Computed values

Task: estimate the r2SCAN meta-GGA result for an In atom (bonded to 6 O; 3.48 Å from the defect) at interstitial H (charge -1; as a hydroxyl; nearest metals Zn at 2.6 Å, In at 2.6 Å, In at 2.7 Å, Ga at 2.8 Å and Ga at 3.1 Å) in amorphous InGaZnO_x (In/Ga/Zn molar ratio 4/2/3) (remark: such values missed their lab check, which had only other elements; a learned potential made the glass; it may ionize in a larger cell; metals trap two of the electrons, and in HSE06 such forms are almost never as stable as charge +1).
Answer: quadrupole coupling C_Q of ¹¹⁵In -280 MHz and field-gradient asymmetry η 0.46

Task: estimate the LAK on r2SCAN geometries result for an In atom (bonded to 5 O; 3.87 Å from the defect) at an O vacancy (charge +2; the missing O was bonded to 2 In and 2 Zn; nearest metals In at 2.0 Å, Zn at 2.3 Å, Zn at 2.3 Å, In at 3.0 Å and Zn at 3.4 Å) in amorphous InGaZnO_x (In/Ga/Zn molar ratio 3/1/1) (remark: such values missed their lab check, which had only other elements; a learned potential made the glass; includes a lasting rearrangement of the glass).
Answer: quadrupole coupling C_Q of ¹¹⁵In -247 MHz

Q: What does LAK on r2SCAN geometries give for an In atom (bonded to 6 O at 2.10 to 2.35 Å) in In2O3 in the amorphous phase (defect-free, quenched sample 2) (remark: such values missed their lab check, which had only other elements; a learned potential made the glass)?
A: The quadrupole coupling C_Q of ¹¹⁵In is -236 MHz.

Q: What does LAK on r2SCAN geometries give for an In atom (neighbours O at 2.09, 2.15, 2.17, 2.19, 2.20 and 2.49 Å; nearest metal In at 3.25 Å; 2.77 Å from the defect) at interstitial H (charge +1; as a hydroxyl; nearest metals In at 2.6 Å, Zn at 2.7 Å, In at 2.8 Å, Ga at 3.0 Å and In at 3.1 Å) in a-InGaZnO4 at a low density of 5.53 g/cm³ (remark: such values missed their lab check, which had only other elements; a learned potential made the glass; the sign means little, as η is near 1)?
A: The quadrupole coupling C_Q of ¹¹⁵In is 197 MHz and the field-gradient asymmetry η is 0.99.

Q: What does r2SCAN with semicore states give for an In atom (bonded to 6 O at 2.08 to 2.46 Å) in amorphous InGaZnO_x (In/Ga/Zn molar ratio 10/1/1) (defect-free, quenched sample 1) (remark: such values missed their lab check, which had only other elements; a learned potential made the glass; the sign means little, as η is near 1)?
A: The quadrupole coupling C_Q of ¹¹⁵In is -207 MHz.

Q: What does r2SCAN meta-GGA give for an In atom (bonded to 6 O at 2.13 to 2.37 Å) in amorphous In-Zn-O with In:Zn = 1:1 (defect-free, quenched sample 3) (remark: such values missed their lab check, which had only other elements; a learned potential made the glass)?
A: The quadrupole coupling C_Q of ¹¹⁵In is 220 MHz and the field-gradient asymmetry η is 0.45.

Q: What does HSE06 on r2SCAN geometries give for an In atom (bonded to 6 O; 3.85 Å from the defect) at an O vacancy holding one H (charge -1; as H on metal; the missing O was bonded to 3 In and 1 Ga; nearest metals In at 1.7 Å, Ga at 2.2 Å, In at 2.2 Å, Ga at 2.5 Å and Ga at 3.5 Å) in amorphous In-Ga oxide (In:Ga = 2:1) (remark: such values missed their lab check, which had only other elements; a learned potential made the glass; metals trap two of the electrons, and in HSE06 such forms are almost never as stable as charge +1)?
A: The quadrupole coupling C_Q of ¹¹⁵In is 124 MHz.

Q: What does r2SCAN meta-GGA give for an In atom (bonded to 6 O; 3.88 Å from the defect) at an O vacancy (charge 0; the missing O was bonded to 2 In and 1 Ga; nearest metals Ga at 1.6 Å, In at 2.0 Å, In at 2.2 Å, Ga at 3.0 Å and In at 3.5 Å) in amorphous In-Ga-O with In:Ga = 3:1 (remark: such values missed their lab check, which had only other elements; a learned potential made the glass)?
A: The quadrupole coupling C_Q of ¹¹⁵In is -102 MHz and the field-gradient asymmetry η is 0.50.

Task: estimate the LAK on r2SCAN geometries result for an In atom (bonded to 5 O and 1 H; to 5 O without the defect; 1.83 Å from the defect) at an O vacancy holding one H (charge -1; as H on metal; the missing O was bonded to 3 In and 1 Zn; nearest metals Zn at 1.7 Å, In at 2.1 Å, In at 2.4 Å, In at 2.5 Å and In at 3.5 Å) in amorphous In-Ga-Zn oxide (In:Ga:Zn = 3:1:2) (remark: such values missed their lab check, which had only other elements; a learned potential made the glass; it may ionize in a larger cell; metals trap two of the electrons, and in HSE06 such forms are almost never as stable as charge +1).
Answer: quadrupole coupling C_Q of ¹¹⁵In -197 MHz

Task: estimate the r2SCAN meta-GGA result for an In atom (bonded to 5 O; 3.68 Å from the defect) at interstitial H (charge -1; as a hydroxyl; nearest metals Ga at 2.4 Å, Zn at 2.5 Å, In at 2.6 Å, Zn at 2.7 Å and Ga at 3.1 Å) in amorphous InGaZnO_x (In/Ga/Zn molar ratio 2/1/1) (remark: such values missed their lab check, which had only other elements; a learned potential made the glass; metals trap two of the electrons, and in HSE06 such forms are almost never as stable as charge +1; includes a lasting rearrangement of the glass).
Answer: quadrupole coupling C_Q of ¹¹⁵In -209 MHz and field-gradient asymmetry η 0.45

Task: estimate the LAK on r2SCAN geometries result for an In atom (with a share of the trapped electrons; neighbours O at 2.11, 2.20, 2.20, 2.22 and 2.49 Å; nearest metal In at 2.84 Å; 2.12 Å from the defect) at an O vacancy (charge 0; the missing O was bonded to 3 In and 1 Ga; nearest metals In at 2.0 Å, In at 2.1 Å, In at 2.3 Å, Ga at 2.6 Å and In at 3.5 Å) in amorphous In-Ga-Zn oxide (In:Ga:Zn = 5:1:3) (remark: such values missed their lab check, which had only other elements; a learned potential made the glass; it may ionize in a larger cell; the sign means little, as η is near 1).
Answer: quadrupole coupling C_Q of ¹¹⁵In -198 MHz and field-gradient asymmetry η 0.91

Task: estimate the HSE06 on r2SCAN geometries result for an In atom (bonded to 5 O and 2 H; to 6 O without the defect; 2.17 Å from the defect) at an O vacancy holding two H (charge 0; as two H on metals; the missing O was bonded to 3 In and 1 Ga; nearest metals In at 2.2 Å, In at 2.2 Å, In at 2.2 Å, Ga at 2.3 Å and In at 3.1 Å) in amorphous InGaZnO_x (In/Ga/Zn molar ratio 4/1/1) (remark: such values missed their lab check, which had only other elements; a learned potential made the glass).
Answer: quadrupole coupling C_Q of ¹¹⁵In 136 MHz

Task: estimate the LAK on r2SCAN geometries result for an In atom (bonded to 6 O; to 5 O without the defect; 3.88 Å from the defect) at an O vacancy (charge 0; the missing O was bonded to 1 In, 1 Ga and 2 Zn; nearest metals Ga at 1.7 Å, In at 1.9 Å, Zn at 2.0 Å, Zn at 2.6 Å and Ga at 2.8 Å) in amorphous InGaZnO_x (In/Ga/Zn molar ratio 2/1/3) (remark: such values missed their lab check, which had only other elements; a learned potential made the glass; it may ionize in a larger cell).
Answer: quadrupole coupling C_Q of ¹¹⁵In 128 MHz

Q: What does r2SCAN meta-GGA give for an In atom (bonded to 6 O; 3.40 Å from the defect) at an O vacancy holding two H (charge 0; as two H on metals; the missing O was bonded to 4 In; nearest metals In at 2.3 Å, In at 2.6 Å, In at 2.6 Å, In at 2.8 Å and Zn at 3.0 Å) in amorphous In-Zn oxide (In:Zn = 1:2) (remark: such values missed their lab check, which had only other elements; a learned potential made the glass)?
A: The quadrupole coupling C_Q of ¹¹⁵In is 287 MHz and the field-gradient asymmetry η is 0.05.

Task: estimate the LAK on r2SCAN geometries result for an In atom (bonded to 5 O at 2.08 to 2.17 Å) in amorphous InGaZnO_x (In/Ga/Zn molar ratio 5/1/6) (defect-free, quenched sample 4) (remark: such values missed their lab check, which had only other elements; a learned potential made the glass).
Answer: quadrupole coupling C_Q of ¹¹⁵In 116 MHz

Q: What does HSE06 on r2SCAN geometries give for an In atom (bonded to 5 O; 2.65 Å from the defect) at interstitial H (charge +1; as a hydroxyl; nearest metals In at 2.5 Å, In at 2.6 Å, Zn at 2.7 Å, In at 2.8 Å and Zn at 2.8 Å) in amorphous InGaZnO_x (In/Ga/Zn molar ratio 1/1/2) (remark: such values missed their lab check, which had only other elements; a learned potential made the glass)?
A: The quadrupole coupling C_Q of ¹¹⁵In is -357 MHz.